Crystal & Case & Theory & Remark & Total electron impact ionisation cross-section at 8 eV [Å²] & Total electron impact ionisation cross-section at 10 eV [Å²] & Total electron impact ionisation cross-section at 12 eV [Å²] & Total electron impact ionisation cross-section at 15 eV [Å²] & Total electron impact ionisation cross-section at 20 eV [Å²] & Total electron impact ionisation cross-section at 30 eV [Å²] \\
\hline
gaseous Ge(dmamp)2 & name: bis(1-dimethylamino-2-methyl-2-propoxo)germanium & binary-encounter-Bethe (BEB) theory on Hartree-Fock orbitals with an ωB97M-V threshold & not checked against measurements & 0.236 & 0.827 & 1.83 & 4.81 & 13.3 & 26.8 \\
gaseous MoO(NH2)2 & name: diamidooxomolybdenum & binary-encounter-Bethe (BEB) theory on Hartree-Fock orbitals with an ωB97M-V threshold & not checked against measurements; Hartree-Fock's electronic state may differ from DFT's; a ground state's spin is unsure & 0.188 & 0.657 & 1.13 & 2.26 & 4.49 & 7.76 \\
gaseous Co(CO)2(NO)(NCMe) & name: (acetonitrile)dicarbonyl(nitrosyl)cobalt & binary-encounter-Bethe (BEB) theory on Hartree-Fock orbitals with an ωB97M-V threshold & not checked against measurements; its ionization threshold is unsure; Hartree-Fock's electronic state may differ from DFT's; spin-contaminated & 0.0560 & 0.344 & 0.709 & 1.40 & 3.49 & 8.27 \\
gaseous HfCp(NH2)2 & name: diamido(cyclopentadienyl)hafnium & binary-encounter-Bethe (BEB) theory on Hartree-Fock orbitals with an ωB97M-V threshold & not checked against measurements; Hartree-Fock's electronic state may differ from DFT's & 0.649 & 1.39 & 2.88 & 5.05 & 9.30 & 15.3 \\